Calculated properties

Within DFT (LDA), C16H4Cl4N4 (P-1, no. 2) (remark: doubtful) is found to have a hole effective mass (harmonic mean over directions) of 1.409 m_e.
V4W3 intermetallic (I4/mmm, no. 139) was studied in DFT-r2SCAN, where its V/N equals 14.4 Å^3/atom.
Within BEEF-vdW, HfTiNi2Cu2In2 (I-4) is found to have a V/N of 16.3 Å^3/atom.
Ta11W intermetallic (Cmmm, no. 65) (biaxial ε_∥ = +4.5%, (001) plane) was studied in EAM (force field), where its energy relative to the unstrained structure equals 53.19 meV/atom and its mean in-plane stress (negative in compression) equals 10.56 GPa.
Within DFT (LDA), BaPdSi (P213) is found to have an electronic density of states near the Fermi level (within about 0.4 eV) of 0.341 states/eV per atom.
Ti5TaRu6 intermetallic (Cmmm, no. 65) (biaxial ε_∥ = -1%, (100) plane) was studied in DFT-r2SCAN, where its largest Ru–ligand distance in the first coordination shell equals 2.686 Å and its (100) out-of-plane strain equals 0.846 %.
Within HSE06+D3(BJ), C22H12N2O2S (P-1) (at 4 GPa) (remark: doubtful) is found to have an electron effective mass m* of 3.33 m_e.
Within HSE06+D3(BJ), C2H10N2O5 (P21212, no. 18) (at p = 8 GPa) is found to have a calculated direct band gap of 4.924 eV.
ZrTiPd2Si4 (zirconium titanium palladium silicide) (Pm, no. 6) was studied in DFT-r2SCAN, where its electronic density of states near the Fermi level (within about 0.2 eV) equals 0.382 states/eV per atom.
Hf2ZrCo (Cmc21) (-2.4% uniaxial strain along [100], other dimensions held) was studied in PET-MAD-S 1.6 (machine-learned potential), where its energy relative to the unstrained structure equals 6.244 meV/atom and its stress along the uniaxial loading direction (positive for tension) equals -4.387 GPa.
Within PET-OMAD-S+D3(BJ) (machine-learned potential), H4NI (P4/nmm) is found to have a bulk modulus B_0 of 11 GPa. Measurements on H4NI (8-coordinate, Pm-3m) find a bulk modulus of 18.8 GPa (8-coordinate polymorph).
Within DFT (LDA), NaHTe (P4/nmm, no. 129) is found to have a hole effective mass (harmonic mean over directions) of 0.742 m_e and a median energy of optical transitions of 4.971 eV.